DFT results

| Compound | Symmetry | Theory | Bulk modulus K [GPa] |
|---|---|---|---|
| S3 Te1 Zn4 | Amm2 | GGA-PBEsol | 68 |
| Mg3CoSi2O8 | Pmc21 | SevenNet-0 (machine-learned potential) | 113 |